Computed values

HSE06 predicts that C14H12O2Se in C2/c, #15 has a computed minimum vertical gap between the valence and conduction bands of 5.01 eV and a computed SOC-corrected band gap of 4.97 eV.
r2SCAN + SOC predicts that L12 Pd3Ag has a μ_orb of Pd (spins ∥ a) of 0.020 Bohr magnetons.
r2SCAN gives LaPd2Zn in Pnma, #62 a Vzz(La) of -4.72 ×10²¹ V/m², an electric field gradient asymmetry η at the lanthanum nucleus of 0.97, a magnitude of e²qQ/h at the La site of 23.5 MHz, a highest La NQR frequency of 4.53 MHz, a Vzz(Pd) of -8.46 ×10²¹ V/m² and an electric field gradient asymmetry η at the palladium nucleus of 0.71.
r2SCAN gives K2EuBe2F8 in R-3m, #166 an E_above_hull of 0.0 meV per atom, a cohesive energy of 4.99 eV per atom and a calculated density of 3.90 g/cm^3.
r2SCAN+U predicts that Ag3MnO4 in C2/c, #15 has a distance between the nearest manganese and oxygen atoms of 1.71 Å and a distance between the nearest silver and oxygen atoms of 2.15 Å.
r2SCAN predicts that BiMg2SbO6 in R3 has a V/N of 12 Å³/atom.
r2SCAN+rVV10 predicts that BiScSe3 in P21/m has an average net Bader charge per Bi atom of 1.15 e, an average net Bader charge per Sc atom of 1.81 e and an average net Bader charge per Se atom of -0.98 e.
r2SCAN predicts that La3Cu2 in P4/mbm, #127 has an absorptive part of the interband relative permittivity at 0.5 eV of 124, an absorptive part of the interband relative permittivity at 0.75 eV of 84, an absorptive part of the interband relative permittivity at 1 eV of 52, an absorptive part of the interband relative permittivity at 1.25 eV of 35, an absorptive part of the interband relative permittivity at 1.5 eV of 26 and an absorptive part of the interband relative permittivity at 2 eV of 14.